r²SCAN predicts that Ni$_{2}$AgIn$_{2}$ [P$\bar{3}$m1] has a calculated band gap of 0.00 eV.
GGA-PBEsol predicts that a neutral Sr vacancy defect (Vac$_{\mathrm{Sr}}$) (site 3 of 3) in Sr$_{5}$Ca$_{2}$ [C2/m] (28-site supercell, μ_Ca at the Ca-rich limit) has a formation energy of 1.09 eV.
r²SCAN gives Cs$_{2}$LiBi [Cmcm] a cell parameter a of 11.89 Å, a b-axis lattice constant of 9.014 Å and a lattice constant c of 6.883 Å.
GGA-PBEsol gives MgZnW$_{2}$N$_{4}$ [Imm2] a mean atomic volume of 9.7 Å^3/atom.
HSE predicts that S incorporated on the P sublattice (S$_{\mathrm{P}}$) in InGa$_{3}$PAs$_{3}$ [P3m1] (1 out of 4) has a calculated widest band gap in the vicinity of the Fermi level of 0.348 eV and a calculated HOMO-LUMO energy gap ΔE$_{HL}$ of 0.000 eV.
GGA-PBEsol gives Re incorporated on the Bi sublattice (Re$_{\mathrm{Bi}}$) in skippenite (Bi$_{2}$Se$_{2}$Te) [R$\bar{3}$m] (1 out of 14) a net spin magnetisation per cell of 2 Bohr magnetons and a largest local spin magnetic moment μ$_{spin}$ of 1.481 Bohr magnetons.
GGA-PBEsol predicts that KRb₅Au₂Br₄ [C2/m] has a mean atomic volume of 39.5 Å^3/atom.
DFT-LDA gives Cr incorporated on the Pt sublattice (Cr$_{\mathrm{Pt}}$) in fluorite-type platinum dialuminide [Fm$\bar{3}$m] (1 out of 8) an electronic density of states near the Fermi level (within about 0.4 eV) of 0.481 states/eV per atom, a spin polarisation of the electronic states near the Fermi level of -9.50 %, a net spin magnetisation per cell of 2.834 Bohr magnetons and a largest local spin magnetic moment μ$_{spin}$ of 2.389 Bohr magnetons.
HSEsol gives Ru substituting for Al (site 2 of 2) in D022 TiAl3 [I4/mmm] (1 in 27) an electronic density of states near the Fermi level (within about 0.4 eV) of 0.350 states/eV per atom.
DFT-LDA gives CuAg3Sb4S8 [Pm] (remark: doubtful: it includes the strain energy of another functional's geometry) a ΔE$_{mix}$ vs. Pnma CuSbS$_{2}$ and Pnma AgSbS$_{2}$ of 2.469 meV per atom.
GGA-PBEsol gives the (11$\bar{2}$0) TlMnVCl$_{6}$ surface [P312] (d$_{slab}$ = 6.3 Å) a surface energy γ of 0.16 J/m².
r2SCAN+rVV10 gives Sc substituting for V in InVO4 [Cmcm] (1 in 6) (remark: doubtful: it includes the strain energy of another functional's geometry) a ΔE$_{sub}$ of 3.30 eV.